Simulation summary

At the r2SCAN+rVV10 on rev-vdW-DF2 geometries level, an ordered monolayer of the carboxylic acid C7H6O2 (R-COOH → RCOO* + ½ H2, R = phenyl) on bare Re(0001) (4.36 molecules per nm², 2 per cell) (remark: not checked against measurements) shows a surface work function prior to functionalisation of 5.17 eV.

According to r2SCAN+rVV10, a surface Si atom (bonded to 3 N, and to O of the adsorbate; 1.8 Å below the adsorbate-free surface's top heavy atom) beside the adsorbed product of the step NH2* + HCOOH → O2CH* + NH3 on β-Si3N4(10-10) with 4.5 NH2 and 4.5 NH per nm² (coverage 0.76 per nm²) (remark: the product may have lower forms) has a d(Si–N) of 1.71 Å and a length of the Si-O bond to the adsorbed species of 1.69 Å.

According to binary-encounter-Bethe (BEB) theory on G0W0 levels//ωB97X-D3(BJ), gaseous SiBr(OMe)3 (name: bromotrimethoxysilane) (remark: not checked against measurements) has a total electron impact ionisation cross-section at 12 eV of 0.400 Å², a total electron impact ionisation cross-section at 15 eV of 2.40 Å², a total electron impact ionisation cross-section at 20 eV of 6.69 Å², a total electron impact ionisation cross-section at 30 eV of 13.3 Å², a total electron impact ionisation cross-section at 50 eV of 19.1 Å² and a total electron impact ionisation cross-section at 70 eV of 20.6 Å².

At the HSE06-D3//r2SCAN+rVV10 level, SiMe3(NHSiMe3) adsorbed on bare GaAs(110) (adsorbed as the whole molecule, 0.74 per square nanometre) (remark: the same calculation in r2SCAN+rVV10 missed its lab check) shows an adsorption energy E_ads (negative = exothermic) of -1.16 eV.

According to PBEsol on HSE06 geometries, a niobium substitutional on zirconium complexed with an yttrium substitutional on zirconium in monoclinic ZrO2 in P21/c, monoclinic (charge -1, spin 1/2, about C1 symmetry, nucleus: Zr with 7 O at 2.05 to 2.28 Å, 3.42 Å from the atom with the most spin) (remark: hardly checked against measurements for such a metal; the isotropic part is numerically unsure by about 3 MHz; the isotropic part lacks core polarization) has an a_iso(⁹¹Zr) of -12.6 MHz.

At the ωB97M-V//r2SCAN+rVV10 level, the reaction Pb(NH3)2* + 2 F* → Pb vacancy + PbF2(NH3)2(g) at a top Pb atom (originally bonded to 7 F) on β-PbF2 (111) surface (lateral cell area of 1.35 nm²) (remark: not checked against measurements; a state may be metastable; the vacancy's form may be peculiar to r2SCAN+rVV10) shows an etch product desorption energy of 2.17 eV.

According to PBEsol on rescaled r2SCAN geometries, the V_Ti–P complex in hexagonal AlTi2C in P63/mmc, hexagonal (P coordinated by 5 Ti and 7 Al, one Al displaced from its site onto the Ti sublattice, vacancy formation energy included, P referenced to P2 gas and removed Ti to elemental Ti) (remark: not checked against measurements) has an energy of solution ΔE_sol (ZPE not included) of -0.06 eV and a solution energy with zero-point vibrational energy (ZPVE) evaluated at the r2SCAN level of -0.05 eV.

At the LAK on r2SCAN geometries level, a Ga atom (bonded to 4 O at 1.83 to 1.91 Å) in amorphous indium gallium zinc oxide with an atomic ratio of In:Ga:Zn = 1:3:2 (undefected host, quenched structure no. 6) (remark: such values missed their lab check; a learned potential made the glass) shows a ⁷¹Ga C_Q of 20.3 MHz.

According to r2SCAN-D4//ωB97X-D3(BJ), the gas-phase dissociative ionization e⁻ + MoCl5(py) → MoCl4(py) + Cl⁺ + 2 e⁻ (py: pyridine) (remark: not checked against measurements) has a 0 K thermochemical limit for the reaction of 15.14 eV.

At the r2SCAN level, Al on La's site next to N on O's site in hexagonal La2O3 in P-3m1 (charge +4, at a 4-fold site of O, C1 symmetry, local vibrational mode: the 4th highest of 6) shows a mode kinetic energy fraction on the defect Al of 0.41, a fractional contribution to the mode's kinetic energy from the larger contributor of 2 oxygen atoms 1.77 Å from the defect's aluminum of 0.25, a mode kinetic energy fraction on O at 1.77 Å from the defect Al atom (lower value of 2 such neighbors) of 0.22, a squared amplitude of the normalised mass-weighted eigenvector on one O atom at a distance of 1.75 Å from the defect Al of 0.07 and a vibration angle of the defect's Al atom with respect to the c-axis of 29 degrees.

According to r2SCAN, an O atom (bonded to 3 In and 1 Zn; 2.90 Å from the defect) at interstitial H (charge -1; as a hydroxyl; nearest metals Zn at 2.3 Å, Zn at 2.6 Å, In at 2.7 Å, In at 2.9 Å and In at 2.9 Å) in amorphous indium gallium zinc oxide with an atomic ratio of In:Ga:Zn = 5:1:6 (remark: such values missed their lab check; a learned potential made the glass; it may ionize in a larger cell; metals trap two of the electrons, and in HSE06 such forms are almost never as stable as charge +1; includes a lasting rearrangement of the glass) has an oxygen-17 quadrupolar coupling C_Q of 3.41 MHz and a η_Q of 0.30.

At the r2SCAN with a full core hole level, an O atom (of a hydroxyl; neighbours Zn at 2.04 Å (which has 5 O), In at 2.23 Å (5 O), In at 2.36 Å (6 O); H at 0.992 Å; 0.99 Å from the defect) at interstitial H (charge +1; as a hydroxyl; nearest metals Zn at 2.4 Å, In at 2.6 Å, Zn at 2.7 Å, In at 2.7 Å and In at 2.8 Å) in amorphous oxide of In and Zn in the atomic ratio 5:1 (1 eV smearing, energy calibration from the experimental ZnO peak position) (remark: such values missed their lab check; a learned potential made the glass) shows a leading-edge position of the O K-edge XAS at σ_abs = 0.25 Mb of 533.25 eV, an intensity-weighted mean energy of the O K-edge absorption (528–548 eV) of 539.39 eV and an O K-edge absorption peak energy (single peak) of 538.7 eV.

At the r2SCAN+rVV10 level, a loss peak (mostly the Si-H stretch of SiH2 bonded to N and O; the higher in wavenumber of 2 such) in the infrared difference spectrum (after less before, reacting groups only, field normal to the surface, 20 cm-1 line width) of the step O-SiH2(NHtBu)* + H2O → O-SiH2(OH)* + tBuNH2 (earlier: SiH2(NHtBu)2 binds at O-H and loses NHtBu as tBuNH2) on amorphous InGaZnO4 with 6.9 OH per nm² (1.2 nm² cell) (remark: not checked against measurements; one small patch, and a learned potential made the glass; the product may have lower forms) shows an integrated IR intensity of a single line as high as the loss peak, per cell of 29 km/mol.

According to r2SCAN, a silicon substitutional on platinum in cubic Al2Pt in Fm-3m, cubic (remark: not checked against measurements) has a defect formation energy of dissolved Si, chemical potentials fixed by bulk Si and bulk Pt of 2.13 eV.

At the PBEsol level, the band of the O-H stretch of hydrogen-bonded OH bonded to Si (one mode per cell) at the reacting site before the step O-H* + O-HfI3* → (O)2HfI2* + HI (earlier: HfI4 binds at O-H and loses I as HI) on amorphous SiO2 with 4.1 OH per nm² (1.5 nm² cell) (remark: one small patch, and a learned potential made the glass) shows a mean bond distance of the stretching bonds of 0.991 Å.

At the RPBE//r2SCAN+rVV10 level, the reaction Ga(C2H5)3(g) → Ga(C2H5)2* + C2H5* (dissociative adsorption; Ga(C2H5)2 goes to the P atom and C2H5 to the In atom) at two bonded surface atoms (bare In and bare P) on InP (111)A (clean, 2x2 reconstruction) (1.80 nm² slab cell) (remark: not checked against measurements) shows an adsorption energy before reaction (negative if bound) of 0.39 eV and an overall reaction energy, from the separated reactants to the product of -0.08 eV.

At the HSE06 level, Sc on Al's site in α-Al2O3 in R-3c (charge +1, spin 1/2, about C1 symmetry, nucleus: O with 4 Al at 1.89 to 2.07 Å, 2.39 Å from the atom with the most spin) shows a local p-channel spin population (PAW-sphere projection) of 0.232 electrons.

According to harmonic transition-state theory on optB88-vdW//rev-vdW-DF2, the reaction Rh(EtCp)(chd)* → Rh(EtCp)* + chd* on Rh(111) precovered with 1.3 (EtCp) per nm² (1.57 nm² cell, chd: 1,3-cyclohexadiene) (remark: the same calculation in rev-vdW-DF2 missed its lab check on clean surfaces' barriers; a lower path may have been missed; only an estimate, as no saddle converged; may be too fast, as any rise to the separated fragments isn't counted) has a base-10 logarithm of the forward reaction rate constant in s⁻¹ at 200 °C of -13.6, a base-10 logarithm of the forward reaction rate constant in s⁻¹ at 300 °C of -8.9, a base-10 logarithm of the forward reaction rate constant in s⁻¹ at 400 °C of -5.6 and a log10 of the reactive sticking coefficient at 300 °C, neglecting site blocking by the layer of -14.8.

At the r2SCAN+rVV10//rev-vdW-DF2 level, CH3OH adsorbed on the (0001) surface of Ru precovered with 1.9 chd per nm² (1.59 nm² cell, chd: 1,3-cyclohexadiene) (remark: the same calculation in rev-vdW-DF2 missed its lab check on clean surfaces) shows an E_ads (negative if bound) of -0.71 eV.

According to r2SCAN, an O atom (bonded to 3 In and 1 Zn; 3.10 Å from the defect) at interstitial H (charge +1; as a hydroxyl; nearest metals Zn at 2.3 Å, Zn at 2.5 Å, In at 2.6 Å, In at 2.9 Å and Zn at 2.9 Å) in amorphous oxide of In and Zn in the atomic ratio 1:3 (remark: not checked against measurements; a learned potential made the glass; includes a lasting rearrangement of the glass; without the cell's charged background, about 0.2 eV higher per unit of positive charge; with the core hole its sign may differ) has an O 1s XPS binding energy shift (initial-state approximation) referenced to the mean of all O sites in the defect-free film of -0.19 eV and a defect-induced initial-state shift in the O 1s binding energy of the same atom of -0.21 eV.

At the LAK on r2SCAN geometries level, a Ga atom (bonded to 4 O at 1.83 to 1.89 Å) in amorphous oxide of Ga and Zn in the atomic ratio 1:5 (undefected host, quenched structure no. 3) (remark: such values missed their lab check; a learned potential made the glass) shows a ⁷¹Ga C_Q of -12.6 MHz.

According to B3LYP-D4/C-PCM, the first transition state in the aqueous cleavage of the Zr-N bond of Zr(OH)3-NHZr(OH)3 (a cluster model of the oxidised surface of a nitride of Zr) by HF with H3O⁺ (3 further explicit waters, etchant at 1 mol/L, its parts already together, a path on which the metal first binds the new group; at this point: Zr-F forms) has an abs(ν_imag) of 76 cm⁻¹ and a ∠(forming bond, bond to LG) of 67 degrees.

At the HSE06 level, interstitial H near Si3N4 on polar GaN faces (interface 2: Si3N4 on N-face GaN(000-1), distance into amorphous Si3N4: 4.7 Å, coordination at charge +1: 1 N, at charge -1: 1 Si) (remark: one site in one model; shallow levels aren't counted) shows a preferred charge state in the p-type limit (Fermi level at the GaN VBM) of 1 e and an equilibrium charge state with E_F at the conduction band edge of GaN of -1 e.

At the HSE06 level, a beryllium substitutional on gallium complexed with a hafnium substitutional on gallium in monoclinic Ga2O3 (charge +1, spin 1/2, on the Ga site with 4 O at a mean 1.84 Å and the Ga site with 6 O at a mean 2.00 Å, about C1 symmetry, nucleus: Be with 4 O at 1.60 to 1.87 Å, part of the defect, 1.87 Å from the atom with the most spin) shows an isotropic hyperfine coupling constant for ⁹Be of 2.75 MHz, an axial hyperfine constant (A∥ − a_iso)/2 of the ⁹Be nucleus of -1.19 MHz, a ⁹Be nuclear quadrupolar coupling constant C_Q of 1.00 MHz, a quadrupolar asymmetry parameter η_Q of 0.41, a Voronoi spin population of the atom of -0.006 electrons and a net s-electron spin within the atom's projector augmented-wave sphere of -0.002 electrons.